adsorbed CH3C on Mo(111) by rev-vdW-DF2 → d_min(C–Mo), adsorbate C to surface Mo 2.11 Å, internal C-C bond length of the adsorbate 1.51 Å, d_max(C-H) within the adsorbate 1.15 Å